Calculated properties

With rev-vdW-DF2, we obtain for the reaction SiH2I* → SiHI* + H* on Si-terminated C49-TiSi2(021) (axes a < c < b) a Si–H distance in the transition state, breaking bond of 2.37 angstrom, a magnitude of the imaginary vibrational wavenumber at the saddle point, slab kept rigid of 89 1/cm, a Bader charge on the adsorbate in the transition state (net) of -0.84 e and a zero-point vibrational energy correction to the forward reaction barrier of -0.10 eV.

With rev-vdW-DF2, we obtain for the surface reaction cyclo[C(CH$_2$CH$_3$)(SiH$_3$)CHCHCHCH]* → cyclo[C(CH$_2$CH$_3$)(SiH$_2$)CHCHCHCH]* + H* over the Si-terminated (111) plane of CoSi$_2$ a Si–H distance in the transition state, breaking bond of 1.60 angstrom, a magnitude of the imaginary vibrational wavenumber at the saddle point, slab kept rigid of 264 1/cm, a Bader charge on the adsorbate in the transition state (net) of -1.31 e and a zero-point vibrational energy correction to the forward reaction barrier of -0.06 eV.

With rev-vdW-DF2, we obtain for the reaction SiH3OC(CH3)(CHC(CH3)(O))* → SiH2OC(CH3)(CHC(CH3)(O))* + H* on Si-terminated NiSi2(111) a Si–H distance in the transition state, breaking bond of 1.74 angstrom, a magnitude of the imaginary vibrational wavenumber at the saddle point, slab kept rigid of 236 1/cm, a Bader charge on the adsorbate in the transition state (net) of -1.57 e and a zero-point vibrational energy correction to the forward reaction barrier of -0.04 eV.

Calculations on Si$_2$H$_6$* dissociation into SiH$_3$SiH$_2$* and H* on the Si-terminated (112) surface of tetragonal MoSi$_2$ with 7.3 preadsorbed O atoms per nm² (1.24 nm² surface supercell) with rev-vdW-DF2 (remark: the layer has a lower arrangement that the search missed; the surface itself rearranges; counts from the reactant's rearranged layer; may include a further rebuilding of the surface; a lower path may have been missed) yield a Si–H distance in the transition state, breaking bond of 1.85 angstrom, a magnitude of the imaginary vibrational wavenumber at the saddle point, slab kept rigid of 577 1/cm, a Bader charge on the adsorbate in the transition state (net) of -0.21 e and a zero-point vibrational energy correction to the forward reaction barrier of -0.06 eV.